Simulation summary

* zinc-blende cadmium oxide: PBEsol unit-cell parameter a 5.074 angstrom, density 6.531 g cm⁻³, mean nearest-neighbour distance 2.197 angstrom, mean Cd–neighbor distance (4 nearest neighbors) 2.197 angstrom; vs experiment: CdO (Fm-3m): density = 8.15 g/cm³ (293 K, crystalline)
* HgCd3Se2Te2 (Pmm2), As-on-Te substitution (next to 4 Cd), doped with 12.5% arsenic and biaxially strained by -1% in the (001) plane (tetragonal {001}): LDA unit-cell parameter a 4.380 angstrom, lattice constant b 4.383 angstrom, unit-cell parameter c 12.44 angstrom, average nearest-neighbor distance at the 4-coordinate dopant site 2.553 angstrom, volume change per atom -0.994 %
* InGaS2 (P63mc): PBE+D3(BJ) unit-cell parameter a 3.721 angstrom, unit-cell parameter c 15.87 angstrom
* Al2GaScO6 (R3), In-on-Ga substitution, 1 in every 4 substituted: PBEsol unit-cell parameter a 5.014 angstrom, unit-cell parameter c 13.25 angstrom, average nearest-neighbor distance at the 6-coordinate dopant site 2.156 angstrom, volume change per atom 1.454 %
* HfTi2SiO8 (Pm), F substituting for O (site 8 of 8), 12.5% F: PBEsol unit-cell parameter a 4.715 angstrom, lattice constant b 3.013 angstrom, unit-cell parameter c 9.334 angstrom, average nearest-neighbor distance at the 3-coordinate dopant site 2.498 angstrom, volume change per atom 6.990 %
* TaWN2 (Pmm2): PBE unit-cell parameter a 2.893 angstrom, lattice constant b 2.917 angstrom, unit-cell parameter c 5.045 angstrom, density 15.32 g cm⁻³, mean nearest-neighbour distance 2.217 angstrom, mean N–neighbor distance (6 nearest neighbors) 2.219 angstrom
* Al9NbTaTi (Fmm2), In-on-Al substitution (next to 8 Al, 2 Ta and 2 Ti), In doping level: 11.1%: r2SCAN unit-cell parameter a 5.464 angstrom, lattice constant b 8.681 angstrom, unit-cell parameter c 16.40 angstrom, average nearest-neighbor distance at the 12-coordinate dopant site 2.869 angstrom, volume change per atom 3.479 %
* Nb4TaCN4 (P3m1): PBE unit-cell parameter a 2.978 angstrom, unit-cell parameter c 14.40 angstrom